Computed values

formula & system & theory & remark & min. d(Si–N), adsorbate Si to surface N [Å] & closest H···I hydrogen-bonding contact, surface N-H as donor [Å] & largest Δd(I-Si) on adsorption [Å] & largest Δd(Si-H) on adsorption [Å] \\
\hline
SiH$_2$I$_2$ on NH$_2$/H-terminated Si(100)-(2×1), one of each per dimer, with the NH$_2$ groups all on one side of the dimer row & molecularly adsorbed at 0.85 per nm² & r2SCAN+rVV10 & at best metastable, as a reacted form is lower in r2SCAN+rVV10 & 2.06 & 2.84 & 0.205 & 0.008 \\